First-principles data

crystal & space group & case & method & remark & result \\
\hline
A15 Nb$_3$Si & No. 223 & interstitial selenium atom (Se$_\text{i}$) & DFT (r2SCAN) & with the framework broken & interstitial selenium binding energy -2.00 eV \\
ordered Hf$_{0.25}$Ti$_{0.75}$N & No. 221 & interstitial selenium atom (Se$_\text{i}$) & DFT (r2SCAN) & with one N atom pushed out of its site, with the framework broken & interstitial selenium binding energy -6.34 eV \\
rock-salt InAs & Fm-3m & interstitial Se & DFT (r2SCAN) & with one As atom pushed out of its site, with the framework broken & interstitial selenium binding energy 0.43 eV \\
Sc$_3$Ge$_2$ & No. 127 & interstitial selenium atom (Se$_\text{i}$) & DFT (r2SCAN) & - & interstitial selenium binding energy 1.85 eV; excess volume of the cell with one added Se atom over the pristine cell 16.1 Å3; Δμ$_{tot}$ of the cell upon incorporation of a single Se atom 0.78 μB \\
Zr$_7$O$_8$N$_4$ & No. 1 & interstitial selenium atom (Se$_\text{i}$) & DFT (r2SCAN) & with the framework broken & interstitial selenium binding energy -4.47 eV \\
MgMo2O7 & P21/c & interstitial Se & DFT (r2SCAN) & - & interstitial selenium binding energy -1.58 eV; excess volume of the cell with one added Se atom over the pristine cell 15.5 Å3; Δμ$_{tot}$ of the cell upon incorporation of a single Se atom 0.00 μB \\
Nb$_4$TaC$_4$ & No. 87 & interstitial selenium atom (Se$_\text{i}$) & DFT (r2SCAN) & with one C atom pushed out of its site, with the framework broken & interstitial selenium binding energy -1.63 eV \\